Calculated properties

r²SCAN run on Li4Tb3Sn4 in Immm, (011) surface (remark: on (011), N next to Li and Tb, H to Sn and Tb) finished: energy of NH3's fragments side by side in r2SCAN = -1.04 eV
r²SCAN run on (010)-oriented Y4Sb3Se surface in Cmmm (remark: on the Y2SbSe side of (010), next to Y) finished: energy of NH3's fragments side by side in r2SCAN = -0.74 eV
r²SCAN run on GdSn2 in Cmcm, (010) surface (remark: on the Gd side of (010), next to Gd) finished: energy of NH3's fragments side by side in r2SCAN = -1.17 eV
r²SCAN run on (010)-oriented MgCoGe2 surface in Cmcm (remark: on (010), N next to Mg, H to Ge and Mg) finished: energy of NH3's fragments side by side in r2SCAN = -0.76 eV
r²SCAN run on (100)-oriented antiperovskite La3AlN surface (remark: on the La2N side of (100), N next to La, H to N) finished: energy of NH3's fragments side by side in r2SCAN = -0.98 eV
r²SCAN run on (110)-oriented BaCu2Ga3 surface in Cmcm (remark: on the Ba side of (110), N next to Ba, H to Cu) finished: energy of NH3's fragments side by side in r2SCAN = -0.59 eV
r²SCAN run on (110)-oriented Mn2VGa surface in Fm-3m (remark: on (110), next to Mn and V) finished: energy of NH3's fragments side by side in r2SCAN = -1.98 eV
r²SCAN run on (100)-oriented Y3Ni4P4 surface in Immm (remark: on (100), N next to Ni and Y, H to P) finished: energy of NH3's fragments side by side in r2SCAN = -0.33 eV